First-principles data

When Y on Hf's site next to a vacancy of O in HfO2 in Pca21 (charge +2, spin 1/2, on the O site with 3 Hf at a mean 2.10 Å, about C1 symmetry, nucleus: O with 2 Hf at 2.11 to 2.13 Å, 1 O at 2.30 Å and 1 Y at 2.34 Å, with the most spin) is calculated with DD-PBE0 on HSE06 geometries (remark: the electron may be partly the host's own), the isotropic ¹⁷O hyperfine coupling a is -51.9 MHz, the axial ¹⁷O hyperfine coupling b (A∥ = a + 2b) is -89.3 MHz, the quadrupole coupling eQVzz/h of ¹⁷O is -9.33 MHz and the net spin on the atom (in its Voronoi cell) is 0.567 electrons.
We ran PBEsol on HSE06 geometries on the Si_Al–Zn_Al center in sapphire (aluminum oxide) (charge -1, spin 1/2, about C1 symmetry, nucleus: O with 1 Si at 1.74 Å and 3 Al at 1.89 to 2.08 Å, 1.74 Å from the atom with the most spin) (remark: this charge is never the stable one) and found that its isotropic ¹⁷O hyperfine coupling a is -115 MHz, its axial ¹⁷O hyperfine coupling b (A∥ = a + 2b) is -7.17 MHz and its net spin on the atom (in its Voronoi cell) is 0.054 electrons.